DFT results

Crystal; Space group; Functional; Result
Ga4P2AsSb; P3m1; r2SCAN meta-GGA; "lowest zone-center optical phonon frequency (negative if imaginary) 44.43 cm⁻¹; mean phonon thermal conductivity κph at a temperature of 300 K 25.55 W/mK; κL (⊥ c, 300 K) 29.05 W/mK; isotropic average of the lattice thermal conductivity tensor at 300 K in the absence of isotopic disorder 26.28 W/mK"
InAg2Ca; P4/mmm; vdW-DF-cx; lowest zone-center optical phonon frequency (negative if imaginary) 49.71 cm⁻¹
IrCsO2; P-3m1; DFT (PBEsol); "lowest zone-center optical phonon frequency (negative if imaginary) 36.79 cm⁻¹; mean high-frequency relative permittivity 7.563; direction-averaged n(0) 2.750; birefringence (ne − no) -0.268"
Cs4Br2IClF4; Amm2; r2SCAN meta-GGA; "lowest zone-center optical phonon frequency (negative if imaginary) 28.94 cm⁻¹; mean high-frequency relative permittivity 2.710; direction-averaged n(0) 1.646"